First-principles data

Calculations on a regular Si-O bond near the interface of SiO2 on Si0.75Ge0.25(001) strained to Si (0.6 Å into the Si0.75Ge0.25 from interface 1, total charge 0, reaction: Si-O + H2O → Si-OH + H-O) with r2SCAN+rVV10 (remark: one path at one site in one model; not checked against measurements) yield an energy change from the isolated neutral site and gaseous H2O to the initial state of -0.29 eV and an energy of the transition state with respect to the neutral site plus free H2O of 1.35 eV.
Calculations on the dissociation of adsorbed CH3CHO into adsorbed CH2CHO and H on Cu(111) with rev-vdW-DF2 (remark: this method missed its lab check) yield an activation energy from the adsorbed reactant of 0.98 eV and an E_TS relative to the gas-phase reactant of 0.62 eV.
With transition-state theory on r2SCAN+rVV10, we obtain for HfCl4 adsorbed on a full inhibitor layer of acetic acid (bound by AcOH + OH* → C2H3O2* + H2O; 0.7 per nm²) on methylated a-SiO2 (SiOCH model) with 2.8 Si-CH3 and 1.4 OH per nm² (supercell area of 1.45 nm²) (remark: not checked against measurements; one patch of a glass that a learned potential made; the slab may have a lower form; with estimated vibrations) an activation energy for molecular desorption from the Arrhenius equation at 250 °C of 0.99 eV, a log₁₀ of the Arrhenius prefactor for desorption of the intact molecule, in s⁻¹, at 250 °C of 17.1, a log10[k_des,mol (s⁻¹)] at 150 °C of 5.3, a log10[k_des,mol (s⁻¹)] at 250 °C of 7.6 and a log10[k_des,mol (s⁻¹)] at 350 °C of 9.1.
With HSE06 on r2SCAN+rVV10 geometries, we obtain for Sr on the Hf sublattice paired with a missing O atom at the 180° ferroelectric domain wall on (010) in polar orthorhombic (Pca2₁) HfO2 (sign change of the tetragonal order parameter at a locally Pbca wall, polar sheets in register, charge 0 defect at (x, y, z) = (0, 0, 0) and (0.25, -0.25, -0.25) of the nonpolar parent cell, 3-fold O site, one such defect every 53 Å² of wall, O crosses the metal plane during wall migration) (remark: not checked against measurements; the defect partly reverses its neighbours; the defect changes its form as the wall passes; a layer can be half reversed, so the wall's places are only nominal; the defect's form is only metastable; a lower path may be missing; a lower form on the path isn't counted; a well on the path isn't counted) an E_a for the wall step through the defect, easier direction of 1.066 eV and a domain-wall step barrier through the defect, harder direction of 1.465 eV.
With PBEsol ΔSCF on r2SCAN+rVV10 geometries, we obtain for an I atom (bonded to Si) of intact adsorbed SiH2I2 on Si3N4 (amorphous, 4.3 NH2 + 4.3 NH per nm²) (areal coverage of 0.86 per square nanometer) (remark: its lab check passed, but had no case like this; one small patch, and a learned potential made the glass; the surface is metastable, as it has a lower form; partly dissociated, with a bond stretched by over 18%) an E_B(I 3d5/2) (adsorbate-free surface E_vac = 0, calibrated to one experimental line) of 623.91 eV.
With GGA-PBEsol, we obtain for Y/Ta co-substituted Pca2₁ Hf0.5Zr0.5O2 (Y on 12.5% of cation sites, Ta on 12.5% of cation sites) (zero external stress, one Hf12Zr12Y4Ta4O64 SQS supercell, one domain, index 1 for the long axis and 3 for the polar axis, pointing along P relative to fluorite) (remark: not checked against measurements) a piezoelectric modulus d33 of -2.6 pm/V, a piezoelectric modulus d31 of -3.5 pm/V, a piezoelectric modulus d32 of -2.1 pm/V, a piezoelectric modulus d15 of -3.3 pm/V, a piezoelectric modulus d24 of 9.2 pm/V and an effective piezoelectric coefficient d33,f of a clamped film along c of -4.37 pm/V.
With detailed balance with unit sticking on rev-vdW-DF2, we obtain for CH2NH* on the Si-terminated RhSi(011) surface (MnP structure type, axes b < a < c) (remark: this method missed its lab check on binding energies) a log10 of the desorption rate constant in s⁻¹ at 200 °C of 2.8, a log10 of the desorption rate constant in s⁻¹ at 300 °C of 5.4 and a log10 of the desorption rate constant in s⁻¹ at 400 °C of 7.2.
Calculations on the reaction Et2S → C2H5S* + C2H5* (Et2S = diethyl sulfide) on bare Ru(0001) surface (supercell area of 1.01 nm²) with rev-vdW-DF2//r2SCAN+rVV10 (remark: r2SCAN+rVV10 missed its lab check on barriers; a lower path may exist) yield a transition-state energy relative to the adsorbed state of 0.85 eV and an apparent activation energy relative to the separated reactants of -1.27 eV.
With HSE06 on r2SCAN geometries, we obtain for an O atom (bonded to 1 In and 3 Zn; 3.04 Å from the defect) at an O vacancy holding one H (charge +1; as H on metal; the missing O was bonded to 1 Ga and 3 Zn; nearest metals Zn at 1.8 Å, Zn at 1.9 Å, Zn at 2.6 Å, Ga at 3.0 Å and In at 3.4 Å) in amorphous InGaZnO4 (remark: such values missed their lab check; a learned potential made the glass) a ¹⁷O quadrupolar coupling constant C_Q of -2.15 MHz.
With HSE06 hybrid DFT, we obtain for a substitutional gold impurity at the zirconium site (Au_Zr) in HfZrO4 (hafnium zirconate) [P-1, No. 2] (atomically ordered alloy) a d_NN(Au–O) at q = -3 of 2.03 Å and an Au dopant offset from the lattice site at q = -3 of 1.01 Å.
With rev-vdW-DF2, we obtain for an ordered monolayer of the carboxylic acid C7H6O2 (R-COOH → RCOO* + H*, R = phenyl, H* on a surface anion) on bare monoclinic HfO2(001) (2.53 molecules per nm², 2 per cell) (remark: includes a rearrangement of the surface) an average number of molecule–surface bonds of 2 per molecule and a mean molecule–substrate oxygen–hafnium bond distance of 2.17 Å.
Calculations on cobalt atom replacing aluminum at the Σ3 [1-10](112) symmetric tilt grain boundary in NiAl of CsCl type (substitutional at an Al site 3.6 Å from the GB plane, one solute per 0.80 nm²) with r2SCAN meta-GGA (remark: not checked against measurements; may not be fully relaxed) yield an energy of the segregated solute minus that of the solute on a substitutional site in bulk NiAl of -0.01 eV.